1. SnMo$_{2}$CGe$_{2}$ (I$\bar{4}$m2): r2SCAN electronic density of states near the Fermi level (within about 0.2 eV) 0.538 states/eV per atom, VRH shear modulus G 16.71 GPa, polycrystalline Young's modulus (Hill) 47.31 GPa, C11 88.93 GPa, C12 85.07 GPa, C13 87.99 GPa
2. CrAu5 (Cmmm), -0.75% biaxial strain in the (001) plane: PBEsol atomic volume 17 Å³ per atom